Computed values

With ωB97M-V//ωB97X-D3(BJ), we obtain for the gas-phase reaction Ru(C2H5)Cp(CO) + Si(NH2)4 → RuH(NHSi(NH2)3)(C2H5)Cp(CO) (second reactant: a molecular model of an amino group; surface modeled: silicon nitride) (remark: not checked against measurements; a species has a lower, rearranged form) an enthalpy change from reactants to products at 298 K of 67.4 kJ/mol, a Gibbs free energy of the products relative to the reactants at 100 °C and 1 bar of 134.0 kJ/mol, a Gibbs free energy of the products relative to the reactants at 200 °C and 1 bar of 152.8 kJ/mol, a Gibbs free energy of the products relative to the reactants at 300 °C and 1 bar of 171.5 kJ/mol and a Gibbs free energy of the products relative to the reactants at 400 °C and 1 bar of 190.2 kJ/mol.

Calculations on polar orthorhombic (Pca21) HfO2 with Si on 6.25% of the cation sites ((001) film at -3% biaxial strain, one quasi-random Hf30Si2O64 cell, single domain, axis 1 the long one and 3 along the polarization as counted from fluorite) with r2SCAN+rVV10 (remark: not checked against measurements) yield a stiffness coefficient C44 of 99 GPa, a stiffness coefficient C55 of 107 GPa and a stiffness coefficient C66 of 150 GPa.

With binary-encounter-Bethe (BEB) theory on Hartree-Fock orbitals with an ωB97M-V threshold, we obtain for gaseous RhH(CO) (name: carbonylhydridorhodium) (remark: not checked against measurements; Hartree-Fock's electronic state may differ from DFT's) an electron-impact total ionization cross section (TICS) at 70 eV of 9.11 Å², an electron-impact total ionization cross section (TICS) at 100 eV of 9.08 Å², an electron-impact total ionization cross section (TICS) at 200 eV of 7.57 Å², an electron-impact total ionization cross section (TICS) at 500 eV of 4.66 Å² and an electron-impact total ionization cross section (TICS) at 1000 eV of 2.88 Å².

With r2SCAN+rVV10//rev-vdW-DF2, we obtain for the dissociation of adsorbed cyclo[C(CH₂CH₃)(SiCl)CHCHCHCH] into adsorbed EtCp and SiCl on the Ru/Si-terminated (110) surface of CsCl-type RuSi (remark: the same calculation in rev-vdW-DF2 missed its lab check) an Ea from the adsorbed reactant of 0.74 eV.

Calculations on S on F's site in rutile MgF2 (space group P42/mnm) (in the growth that favours it most, with chemical potentials relative to the elements of 0 eV for S and -4.09 eV for F) with r2SCAN with HSE06 band edges (remark: not checked against measurements) yield a defect formation energy of the +1 charge state for EF at the valence band edge of 0.40 eV, a defect formation energy of the 0 charge state for EF at the valence band edge of 3.23 eV, a defect formation energy of the -1 charge state for EF at the valence band edge of 8.94 eV and a ΔHf (EF = E_VBM + Eg/2) of 3.23 eV.

With r2SCAN on HSE06 geometries, we obtain for Al_Si–As_Si in low quartz (SiO₂) (charge -1, spin 1/2, about C1 symmetry, nucleus: Al with 4 O at 1.72 to 1.75 Å, part of the defect, 3.15 Å from the atom with the most spin) (remark: this charge is never the stable one; the isotropic part lacks core polarization) a ²⁷Al Fermi contact coupling A_iso of -1.99 MHz and a b(²⁷Al) = (A∥ − A_iso)/2 of -0.27 MHz.

Calculations on a neutral Rh atom interacting with a neutral I atom in vacuum (vs. Ecm, classical scattering on the repulsive part of V(r), lowest state found) with scalar-relativistic MP2 (remark: not checked against measurements) yield a MTCS at 100 eV of 5.32 Å².

Calculations on a neutral Pd atom interacting with a neutral Lu atom in vacuum (lowest electronic state found, relative to the separated-atom limit) with scalar-relativistic PBE0 (remark: not checked against measurements) yield an interatomic potential energy U(r) at r = 0.35 Å of 10816.4 eV, an interatomic potential energy U(r) at r = 0.4 Å of 7383.5 eV, an interatomic potential energy U(r) at r = 0.45 Å of 5131.5 eV, an interatomic potential energy U(r) at r = 0.5 Å of 3595.1 eV, an interatomic potential energy U(r) at r = 0.6 Å of 1901.4 eV and an interatomic potential energy U(r) at r = 0.7 Å of 1076.3 eV.

With ωB97M-V//ωB97X-D3(BJ), we obtain for the gas-phase dissociation NbCl4(NHMe) → NbCl3(NHMe) + Cl (remark: not checked against measurements) a D_0 of 2.92 eV.

With PBEsol, we obtain for rutile TiO2 with 4 interstitial H and 1 Ti vacancy in 8 formula units (lowest-energy configuration in the search, zero-stress geometry, symmetry P1, a ≤ b along the parent rutile axes) (remark: not checked against measurements) a unit-cell dimension a of 4.625 Å, a lattice parameter b of 4.655 Å, a cell length c of 2.943 Å, a volume per formula unit of 31.67 Å³ and a greatest deviation of any interaxial angle from 90° of 1.3 deg.

With r2SCAN+rVV10, we obtain for Ga_Zn at the 180° (112̄0) domain wall in wurtzite ZnO (inversion domain boundary of armchair type, q = +1, areal defect density 1/(116 Å²)) a shortest Ga bond length at the most stable site at the domain wall of 1.85 Å, a QB(Ga), lowest-energy site at the wall of 1.91 e, a minimum bond length at Ga in the domain where the defect is lowest in energy of 1.86 Å and a q_Bader(Ga) in the preferred domain of 1.91 e.

Calculations on SiClI₂* → SiI₂* + Cl* on the Si-terminated TaSi₂(101̄2) surface with harmonic transition-state theory on rev-vdW-DF2 (remark: this method missed its lab check on barriers) yield a log₁₀ of the forward rate constant kf (s⁻¹) at 200 °C of 9.0, a log₁₀ of the forward rate constant kf (s⁻¹) at 300 °C of 9.7, a log₁₀ of the forward rate constant kf (s⁻¹) at 400 °C of 10.1 and a log10 of the site-normalized backward rate constant in s⁻¹ at unit coverages, 300 °C of 8.2.